beta-Si3N4, Si-on-N antisite defect, on the N site with 3 Si neighbours at a mean 1.73 Å, net spin 1 μB at charge +2 and 0 μB at charge +1; HSE06 + one-dimensional multiphonon theory (remark: such values missed their lab check badly, and real capture can be far faster); hole capture cross section by direct multiphonon emission at 300 K for the defect in charge state +1 7e-23 cm²; hole capture cross section by direct multiphonon emission at 150 K for the defect in charge state +1 3.9e-24 cm²; hole capture cross section by direct multiphonon emission at 450 K for the defect in charge state +1 3.2e-22 cm²; hole capture coefficient Cp at 300 K by direct multiphonon capture, initial charge state +1 8.1e-16 cm³/s; thermal activation energy of σp near 300 K, hole capture by the defect in charge state +1 0.10 eV